With transition-state theory on r2SCAN+rVV10 (no better than guessing on published processes), we obtain for the initial uptake of WCl5 after the inhibitor aniline (100 Pa; a layer with a one-molecule gap in each cell wherever it stays) on clean W(110) vs. amorphous SiO2 with 4.1 OH/nm² (P_prec = 10 Pa) (remark: this method missed its lab check on sticking probabilities; first steps on ideal surfaces, not a film's selectivity; one patch of a glass that a learned potential made; the slab has a lower form; this approach missed its lab check on selectivity; uptake on W(110) may be too high) a log10[uptake rate on W(110) / uptake rate on SiO2] at 250 °C of 0.1, a log10[uptake rate on W(110) / uptake rate on SiO2] at 400 °C of 0.7 and a log10[uptake rate on W(110) / uptake rate on SiO2] at 550 °C of 1.2.